{"formula": "RuTi", "sg": "No. 221", "case": "one C atom captured by the Ru monovacancy, 1 Ru and 4 Ti around the carbon atom", "xc": "DFT (r2SCAN)", "shortest C-Ru interatomic distance [Å]": 2.05, "shortest C-Ti interatomic distance [Å]": 2.06, "d(C–V_Ru) with the vacancy at the nearest ideal Ru site [Å]": 1.30}